SrCdH4F8 in #22 was studied in SevenNet-0+D3(BJ) (machine-learned potential), where its formation enthalpy equals -2.28 eV/atom.
ordered TiS0.75Se0.25Te in #156 was studied in vdW-DF2 (remark: doubtful), where its density of states within about 0.4 eV of the Fermi energy equals 0.714 states/eV per atom.
Within r2SCAN+D3(BJ), CI3F in #62 (at a pressure of 4.5 GPa) is found to have a directionally averaged hole effective mass (harmonic mean) of 0.802 m₀.
Within PET-OMAD-S (machine-learned potential), Cd4Ag4Bi3Sb in #107 is found to have a lowest ω_opt(Γ) (< 0 if imaginary) of 24.01 cm⁻¹.